[CHGNet 0.3.0 (machine-learned potential)] Cd4P6ICl (C2): average volume per atom = 24 Å³ per atom
[AM05] La2PtAu intermetallic (Amm2): N(E) within ~0.2 eV of E_F = 0.808 states/eV per atom
[PET-OMat-S (machine-learned potential)] Fe3Co5B4 (iron cobalt boride) (Amm2), uniaxial strain ∥ [010]: +1%: strain energy = 0.706 meV/atom, σ (uniaxial, tension positive) = 2.603 GPa
[GLLB-SC] Cd4PTe2Br (Pmm2), uniaxial strain ∥ [100]: +2.4%: orientationally averaged effective hole mass (harmonic average) = 0.385 m0
[SevenNet-0 (machine-learned potential)] ScInN2 (scandium indium nitride) (P4/mmm), uniaxial strain ∥ [001]: +2%: average volume per atom = 12 Å³ per atom
[PBE] TaNbSb2O10 (Pm): theoretical smallest direct gap = 2.218 eV
[LDA] GaAl3AsSb3 (Cm), -1% biaxial strain in the (100) plane: theoretical smallest direct gap = 0.549 eV
[LDA] MoTe2, sheet, +6% biaxial strain in its plane: N(E) within ~0.2 eV of E_F = 0.424 states/eV per atom
[PBEsol] YScSi2O7 (C2), [010], [100] shear strain component = +1.8%: avg. NN distance r_NN = 1.734 Å, shortest Sc–X distance (X in the first shell) = 2.085 Å, longest Sc bond length in the first coordination shell = 2.144 Å
[r²SCAN] Pd3Pt3GeSi2 (P-6): N(E) within ~0.2 eV of E_F = 0.190 states/eV per atom
[r²SCAN] WSn2 intermetallic (P6422): polycrystalline shear modulus in the Voigt-Reuss-Hill approximation = 77.49 GPa, VRH Young's modulus = 197.6 GPa, single-crystal elastic constant C11 = 246.7 GPa, single-crystal elastic constant C12 = 76.18 GPa, single-crystal elastic constant C13 = 101.1 GPa
[PBE] HfZr2CN2 (P-3m1): N(E) within ~0.2 eV of E_F = 0.283 states/eV per atom